dissociation of adsorbed BH3 into adsorbed BH2 and H on F-precovered Mo(321) (10.8 F atoms per nm²), slab area 1.11 × 10⁻¹⁴ cm² per cell by harmonic transition-state theory on r²SCAN+rVV10//rev-vdW-DF2 (remark: the same calculation in rev-vdW-DF2 missed its lab check on clean surfaces' barriers; the layer rearranges into a higher form than its reference, and a lower one may exist) → log10 k_fwd (s⁻¹) at 200 °C 12.1, log10 k_fwd (s⁻¹) at 300 °C 12.3, log10 k_fwd (s⁻¹) at 400 °C 12.4
rutile titanium dioxide (P42/mnm), V(Ti)-F(O) complex, charge -3, atom: O with 2 Ti at 1.81 to 1.82 Å, 2.0 Å from the defect by r²SCAN → ground-state Bader charge of O -0.99 e, Bader charge difference Δq of O (defective minus pristine crystal) 0.18 e